DFT results

compound	space group	system	functional	remark	result
copper (Cu)	Fm-3m	Ge-O pair (Ge on Cu's site and interstitial O), supercell of 108 sites, pair distance 4.02 Å, 1 shared host neighbour, O with 6 neighbouring Cu	RPBE on rescaled r²SCAN geometries	not checked against measurements	E_bind (> 0 attractive, < 0 repulsive) 0.006 eV
SiCl3F on the Si-terminated ZrSi2(021) surface (axes c < a < b)	-	-	rev-vdW-DF2	this method missed its lab check on binding energies	harmonic-oscillator adsorption free energy at 10 Pa, 200 °C 0.86 eV; harmonic-oscillator adsorption free energy at 10 Pa, 300 °C 1.09 eV; harmonic-oscillator adsorption free energy at 10 Pa, 400 °C 1.33 eV
aluminium (Al)	Fm-3m	W-N pair (W on Al's site and interstitial N), supercell with 108 lattice sites	PBEsol on rescaled r²SCAN geometries	not checked against measurements; the interaction reaches far, so further shells and periodic images may matter; may not be converged with the k-mesh; only an order of magnitude, with no vibrational entropy	log10 of the equilibrium association constant K = [XY]/([X][Y]) in dilute solution at 100 °C (pair and free-solute concentrations per host atom) 2.5; log10 of the equilibrium association constant K = [XY]/([X][Y]) in dilute solution at 400 °C (pair and free-solute concentrations per host atom) 1.9
the reaction Si2Cl6* → SiCl2SiCl3* + Cl* on Co/Si-terminated CoSi(100) precovered with 1.9 (Cp) per nm²	-	1.56 nm² cell	optB88-vdW//rev-vdW-DF2	the same calculation in rev-vdW-DF2 missed its lab check on clean surfaces' barriers; the clean surface's value is doubtful; the clean surface's cell may differ in width	transition-state destabilization relative to the clean surface, both energies referenced to the gas (positive = less stable) -0.32 eV
rutile GeO2	P42/mnm	Fe on Ge's site, net spin 2 μB at charge 0 and 3 μB at charge -1, in a metastable form at charge -1	HSE06	a lower electronic state was found	acceptor level (-/0) above E_v 1.79 eV; acceptor level (-/0) below E_c 1.98 eV
P42/nmc-phase ZrO2 whose cation sites are 12.5% Y and whose O sites are 3.12% vacant, the vacancies compensating the dopant	-	Zr28Y4O62 SQS supercell, one configuration, matched to the polar phase's (001) plane at -2% biaxial strain, own lowest-energy orientation	PBEsol	not checked against measurements	mean electronic dielectric constant 5.41
indium(III) phosphide (InP)	-	antisite P on the In sublattice paired with the In vacancy, charge 0, spin 1/2, about Cs symmetry, nucleus: P with 4 In at 2.56 to 2.58 Å, 4.07 Å from the atom with the most spin, mean of 2 alike	DD-PBE0 on HSE06 geometries	a lower, rearranged state exists; the isotropic part lacks core polarization	³¹P Fermi contact hyperfine constant 29.4 MHz; axial hyperfine parameter b of phosphorus-31 (with A∥ = a + 2b) 16.2 MHz
cation-deficient wurtzite AlN with 2.08% of cation sites vacant to compensate O on 6.25% of anion sites	-	(0001) film at +3% biaxial strain, Al47N45O3 cell, lowest unconstrained path found for polarization reversal in 48 formula units	r2SCAN	not checked against measurements	activation barrier for ferroelectric switching 68.4 meV per formula unit